DFT results

Formula, Space group, System, Theory, Remark, Result
YSi (yttrium silicide), Cmcm, stoichiometric composition, PBEsol + transition-state theory with r²SCAN vibrations, the same calculation in r2SCAN missed its lab check on diffusion in compounds; a lower path may exist, Arrhenius activation energy at 300 °C of the net-transport (not tracer) diffusivity of Si (along c) 3.12 eV; log10 of the net-transport (not tracer) diffusivity of Si in cm²/s at 100 °C (along c) -43.1; log10 of the net-transport (not tracer) diffusivity of Si in cm²/s at 300 °C (along c) -28.4; log10 of the net-transport (not tracer) diffusivity of Si in cm²/s at 400 °C (along c) -24.3
ZrSi (zirconium silicide), Cmcm, stoichiometric composition, PBEsol + transition-state theory with r²SCAN vibrations, the same calculation in r2SCAN missed its lab check on diffusion in compounds; a lower path may exist, Arrhenius activation energy at 300 °C of the net-transport (not tracer) diffusivity of Si (along b) 7.09 eV; log10 of the net-transport (not tracer) diffusivity of Si in cm²/s at 100 °C (along b) -93.1; log10 of the net-transport (not tracer) diffusivity of Si in cm²/s at 300 °C (along b) -59.7; log10 of the net-transport (not tracer) diffusivity of Si in cm²/s at 400 °C (along b) -50.4